Calculated properties

DFT-PBEsol gives Co3Ag3SeS5 in Cm (remark: doubtful: the cell and its end members may not have kept one structure) an energy of mixing from AgCoS2 and AgCoSe2 in the R-3m structure of 6.431 meV/atom.